Calculated properties

second transition state in the aqueous cleavage of the Si-C bond of SiF3-CH3 (a cluster model of a low-k organosilicate) by NH2O⁻, 3 further explicit waters, etchant at 1 mol/L, associative path; at this point: Si-O forms and H transfer / B3LYP-D4/C-PCM / distance between the central Si and the leaving C: 1.925 angstrom / magnitude of the imaginary frequency ν‡: 290 1/cm / r(Si–O, forming): 1.823 angstrom / entering group–reaction centre–leaving group angle: 95 degrees
the second transition state in the aqueous cleavage of the Si-C bond of Si(OH)3-CH2SiH3 (a cluster model of SiC or SiCO) by OH⁻, 1 further explicit water, etchant at 1 mol/L, associative path; at this point: Si-C breaks and H transfer / B3LYP-D4/C-PCM / distance between the central Si and the leaving C: 2.820 angstrom / magnitude of the imaginary frequency ν‡: 228 1/cm
product complex in the Pt(CH2CHCH2)(SiH3) + SiH3CH2CHCH2 silylation channel of the gas-phase Pt(CH2CHCH2)2 + Si2H6 reaction, calculated as a singlet / ωB97X-D3(BJ) / r(Si–C) for the bond made in the reaction: 1.88 angstrom / silicon-carbon bond order from Mayer analysis for the bond that the reaction forms: 1.04
second intermediate in the aqueous cleavage of the Si-C bond of Si(OH)3-CH2SiH3 (a cluster model of SiC or SiCO) by acid hydrolysis with H3O⁺, 2 further explicit waters, etchant at 1 mol/L, dissociative path; at this point: with the bond broken and nothing in its place / B3LYP-D4/C-PCM / distance between the central Si and the leaving C: 3.732 angstrom
gaseous SiEt(OMe)2, name: ethyldimethoxosilicon / ωB97X-D3(BJ) / centre-to-ligand Si–C distance: 1.881 angstrom / shortest centre–ligand Si–O bond distance: 1.645 angstrom / maximum Si–O distance (central atom to ligand): 1.658 angstrom / smallest angle between Si–C and Si–O bonds at the same Si atom: 106 degrees / θ_max(C–Si–O): 111 degrees / O–Si–O angle: 106 degrees
first transition state in the aqueous cleavage of the Si-C bond of Si(CH3)3-CH3 (a cluster model of a low-k organosilicate) by water, 3 further explicit waters, in pure water, dissociative path; at this point: Si-C breaks and H transfer / B3LYP-D4/C-PCM / distance between the central Si and the leaving C: 2.270 angstrom / magnitude of the imaginary frequency ν‡: 181 1/cm
gaseous Si(iPr)Cl2⁻, singlet, anion of: dichloro(isopropyl)silicon / ωB97X-D3(BJ) / centre-to-ligand Si–C distance: 1.941 angstrom / centre-to-ligand Si–Cl distance: 2.215 angstrom / C-Si-Cl bond angle: 96 degrees / Cl–Si–Cl angle: 98 degrees
reactant complex of the gas-phase reaction RuCp2 + Si(OH)3(Si(OH)3) → Ru(Si(OH)3)Cp + Si(OH)3(cyclo[CHCHCHCHCH]), singlet; second reactant: a molecular model of an oxygen vacancy, which is an Si-Si bond; surface modeled: silica / ωB97X-D3(BJ) / r(Si–C) for the bond made in the reaction: 3.72 angstrom / silicon-carbon bond order from Mayer analysis for the bond that the reaction forms: 0.00